{"compound": "CuAgZnGeS4", "space_group": "I-4", "system": "on the lattice of CuAgZnSnS4", "method": "DFT-PBEsol", "remark": "without LO-TO splitting", "highest-frequency Γ mode without LO–TO splitting [cm⁻¹]": 329}
{"compound": "SnZnAgNaS4", "space_group": "I-4", "method": "WC", "calculated bandgap energy [eV]": 0.86}
{"compound": "SnBr2I2", "space_group": "C2/c", "system": "pressure: 1.5 GPa", "method": "r2SCAN+D3(BJ)", "remark": "without LO-TO splitting", "highest-frequency Γ mode without LO–TO splitting [cm⁻¹]": 265}
{"compound": "ZnCdSn2P3Sb", "space_group": "P1", "system": "on the lattice of MgZnSn2P3Sb", "method": "PBE0", "calculated Eg^dir [eV]": 1.583}
{"compound": "VCu2KO4", "space_group": "I-42m", "method": "SOGGA11", "electron effective mass [m0]": 1.14}
{"compound": "Al5PAs3Sb", "space_group": "R3m", "method": "DFT-r2SCAN", "orientationally averaged effective hole mass (harmonic average) [m0]": 0.294}
{"compound": "Pd3Mg2Sb", "space_group": "P-3m1", "system": "(0001) biaxial strain, ε = +1.2%", "method": "PET-MAD-S 1.6 (machine-learned potential)", "remark": "without LO-TO splitting", "highest-frequency Γ mode without LO–TO splitting [cm⁻¹]": 253}
{"compound": "Sn3GaAu4Mg4", "space_group": "P-43m", "system": "keeping the Mg4Au4Al3Ga lattice", "method": "DFT-r2SCAN", "avg. NN distance rNN [angstrom]": 2.657, "average nearest-neighbor distance at the 4-coordinate Sn site [angstrom]": 2.706}
{"compound": "Ag6N2O6SeS", "space_group": "R3", "method": "r2SCAN+rVV10", "remark": "doubtful", "orientationally averaged effective hole mass (harmonic average) [m0]": 2.619}
{"compound": "Al6AuBa", "space_group": "P4/mmm", "method": "SOGGA", "average volume per atom [Å^3/atom]": 20.6}
{"compound": "Sn3AlLu2O6", "space_group": "C2/m", "system": "keeping the Lu2ScSn3O6 lattice", "method": "DFT-HSE06", "electronic DOS in a window of about ±0.4 eV centered on the Fermi energy [states/eV per atom]": 0.113}
{"compound": "BiNaF4", "space_group": "I4_1/amd", "method": "DFT-HSE06", "elastic stiffness constant C33 [GPa]": 140.3, "elastic stiffness constant C44 [GPa]": 24.24, "Poisson's ratio νH in the Hill approximation": 0.327, "polycrystalline longitudinal sound velocity [km s⁻¹]": 4.026, "vt (polycrystal) [km s⁻¹]": 2.041, "Debye temperature from elastic constants [K]": 279.6}